orthorhombic Cu₂Zn₃ (010) surface [Fdd2, #43], 9.2 Å thick layer by hybrid DFT (HSE06) (remark: doubtful: it includes the strain energy of another functional's geometry) → surface energy 1.27 J/m2
tetragonal GaAl₂P₂Sb (100) surface [I-4m2, #119], 8.0 Å thick layer by HLE16 → ionization potential 6.12 eV
tetragonal Mg₂Pt (101) surface [I4/mcm, #140], 6.3 Å thick layer by DFT (r2SCAN) → mean distance to the nearest neighbour 2.611 Å, distance between the film's outermost nuclei 4.709 Å, shortest distance between two atoms 2.566 Å
orthorhombic ZrNi₂Si₆ [Immm, #71] by DFT (r2SCAN) → volume 14.8 Å³/atom
sperrylite (platinum diarsenide) by DFT-PBEsol (remark: doubtful: the gap is so narrow that the bands may be inverted) → hole mass (harmonic mean over directions) 0.188 m_e
tetragonal PbCd₃Se₄ [I-42m, #121] by DFT (LDA) → electron effective mass 0.60 m_e
Y4GaTeSe2 [P2/m] by DFT (LDA) → density of states within about 0.4 eV of the Fermi level 0.391 states/eV per atom
Ti2Sn [P63/mmc], Zn substituting for Sn, 1 in 12 by r2SCAN+rVV10 → density of states within about 0.4 eV of the Fermi level 0.816 states/eV per atom